{"formula": "the gas-phase dissociative ionization e⁻ + In(MeCp)Me2 → InMe2 + MeCp⁺ + 2 e⁻", "xc": "PBE0-D3(BJ)//ωB97X-D3(BJ)", "remark": "not checked against measurements; a ground state's spin is unsure", "thermodynamic threshold energy at 0 K [eV]": 10.33}
{"formula": "electron-induced dipolar dissociation of gaseous SbF2Cl into F⁻ and SbFCl⁺", "xc": "CCSD(T)//ωB97X-D3(BJ)", "remark": "not checked against measurements", "thermodynamic threshold energy at 0 K [eV]": 9.94}
{"formula": "electron-impact ion-pair formation from gas-phase Ir(CO)(NO) yielding Ir(CO)⁺ and NO⁻", "xc": "ωB97M-V//ωB97X-D3(BJ)", "remark": "not checked against measurements; unsure, as CCSD(T) disagrees", "thermodynamic threshold energy at 0 K [eV]": 10.34}
{"formula": "e + ZrCl2(NH2) → NH2 + ZrCl2+ + 2e (dissociative ionization, gas phase)", "xc": "B2GP-PLYP-D3(BJ)//ωB97X-D3(BJ)", "remark": "not checked against measurements", "thermodynamic threshold energy at 0 K [eV]": 11.79}
{"formula": "the gas-phase dissociative electron attachment e⁻ + Al(tBu)Cl2 → Al(tBu)Cl + Cl⁻", "xc": "CCSD(T)//ωB97X-D3(BJ)", "remark": "not checked against measurements", "thermodynamic threshold energy at 0 K [eV]": 1.53}
{"formula": "gas-phase dissociative ionization e⁻ + GeMe3(OiPr) → GeMe2(OiPr) + CH3⁺ + 2 e⁻", "xc": "ωB97M-V//ωB97X-D3(BJ)", "remark": "not checked against measurements", "thermodynamic threshold energy at 0 K [eV]": 13.14}
{"formula": "electron-impact ion-pair formation from gas-phase Pb(OH)4 yielding Pb(OH)3⁺ and OH⁻", "xc": "r2SCAN-D4//ωB97X-D3(BJ)", "remark": "not checked against measurements", "thermodynamic threshold energy at 0 K [eV]": 9.46}
{"formula": "gas-phase ion-pair formation e⁻ + ZrCl(OEt) → Zr(OEt)⁺ + Cl⁻ + e⁻", "xc": "ωB97M-V//ωB97X-D3(BJ)", "remark": "not checked against measurements; a ground state's spin is unsure", "thermodynamic threshold energy at 0 K [eV]": 7.44}
{"formula": "dissociative electron capture by gaseous CF3CH2 to form the CF3⁻ anion and neutral CH2", "case": "parent molecule: 2,2,2-trifluoroethyl radical", "xc": "CCSD(T)//ωB97X-D3(BJ)", "remark": "not checked against measurements", "thermodynamic threshold energy at 0 K [eV]": 2.81}
{"formula": "dissociative attachment process e + AlOCl → Cl⁻ + AlO in the gas phase", "xc": "CCSD(T)//ωB97X-D3(BJ)", "remark": "not checked against measurements", "thermodynamic threshold energy at 0 K [eV]": 0.87}
{"formula": "dissociative electron capture by gaseous AlCl2(OH) to form the AlCl2⁻ anion and neutral OH", "xc": "B2GP-PLYP-D3(BJ)//ωB97X-D3(BJ)", "remark": "not checked against measurements", "thermodynamic threshold energy at 0 K [eV]": 3.14}
{"formula": "the gas-phase dissociative electron attachment e⁻ + Mo(cod) → Mo⁻ + cod", "case": "cod: 1,5-cyclooctadiene", "xc": "B2GP-PLYP-D3(BJ)//ωB97X-D3(BJ)", "remark": "not checked against measurements", "thermodynamic threshold energy at 0 K [eV]": 1.46}
{"formula": "the gas-phase ion-pair formation e⁻ + HOBr → OH⁺ + Br⁻ + e⁻", "xc": "CCSD(T)//ωB97X-D3(BJ)", "remark": "not checked against measurements", "thermodynamic threshold energy at 0 K [eV]": 11.73}
{"formula": "electron-induced cleavage of a free Ir(C2H4)2 molecule into neutral Ir(C2H4), the C2H4⁺ fragment ion and 2 outgoing electrons", "xc": "CCSD(T)//ωB97X-D3(BJ)", "remark": "not checked against measurements", "thermodynamic threshold energy at 0 K [eV]": 12.65}
{"formula": "gas-phase dissociative ionization e⁻ + SnMe2F2 → SnMe2F⁺ + F + 2 e⁻", "xc": "PBE0-D3(BJ)//ωB97X-D3(BJ)", "remark": "not checked against measurements", "thermodynamic threshold energy at 0 K [eV]": 12.10}
{"formula": "electron-induced dipolar dissociation of gaseous ZrO(OH)2 into O⁻ and Zr(OH)2⁺", "xc": "r2SCAN-D4//ωB97X-D3(BJ)", "remark": "not checked against measurements", "thermodynamic threshold energy at 0 K [eV]": 12.11}
{"formula": "gas-phase dissociative ionization e⁻ + AlH2Me → AlHMe⁺ + H + 2 e⁻", "xc": "B2GP-PLYP-D3(BJ)//ωB97X-D3(BJ)", "remark": "not checked against measurements", "thermodynamic threshold energy at 0 K [eV]": 10.08}
{"formula": "gas-phase dissociative electron attachment e⁻ + TeHPh → TePh + H⁻", "xc": "PBE0-D3(BJ)//ωB97X-D3(BJ)", "remark": "not checked against measurements", "thermodynamic threshold energy at 0 K [eV]": 1.96}
{"formula": "gas-phase dissociative ionization e⁻ + Rh(hfac)(C2H4) → Rh(hfac) + C2H4⁺ + 2 e⁻", "case": "hfac: hexafluoroacetylacetonato", "xc": "ωB97M-V//ωB97X-D3(BJ)", "remark": "not checked against measurements; a ground state's spin is unsure", "thermodynamic threshold energy at 0 K [eV]": 11.90}
{"formula": "dissociative attachment process e + AlH3(AsH3) → H⁻ + AlH2(AsH3) in the gas phase", "xc": "r2SCAN-D4//ωB97X-D3(BJ)", "remark": "not checked against measurements", "thermodynamic threshold energy at 0 K [eV]": 2.71}
{"formula": "the gas-phase ion-pair formation e⁻ + FCO → CO⁺ + F⁻ + e⁻", "xc": "r2SCAN-D4//ωB97X-D3(BJ)", "remark": "not checked against measurements", "thermodynamic threshold energy at 0 K [eV]": 12.49}
{"formula": "electron-impact cracking of OsH4 gas to OsH3⁺ + H + 2e⁻", "xc": "CCSD(T)//ωB97X-D3(BJ)", "remark": "not checked against measurements", "thermodynamic threshold energy at 0 K [eV]": 11.39}
{"formula": "the gas-phase dissociative electron attachment e⁻ + SiMe3(OPh) → SiMe2(OPh) + CH3⁻", "xc": "ωB97M-V//ωB97X-D3(BJ)", "remark": "not checked against measurements", "thermodynamic threshold energy at 0 K [eV]": 4.03}
{"formula": "dissociative ionization of gaseous PH2(SH) into PH(SH) + H⁺ + 2 e⁻ by electron impact", "xc": "r2SCAN-D4//ωB97X-D3(BJ)", "remark": "not checked against measurements", "thermodynamic threshold energy at 0 K [eV]": 16.63}